Calculated properties

Q: What does HISS give for the (111) surface of PuRh3 (Pm-3m) (11.4 Å film)?
A: The work function Φ is 4.02 eV.

Task: estimate the HSE result for the (100) face of BaNi3P2 (C2/m) (thickness t = 13.2 Å).
Answer: work function Φ 3.24 eV

Q: What does r2SCAN+SOC give for the (100) face of Rh5Pt2 (I4/mmm) (thickness t = 4.0 Å)?
A: The work function Φ is 4.57 eV.

Task: estimate the HISS result for a film, in (100) orientation, of dicobalt germanide (about 7 Å thick, with platinum in place of the outermost cobalt) (remark: doubtful: the run may have ended in a false, metastable or unconverged electronic or spin state).
Answer: work function Φ 4.79 eV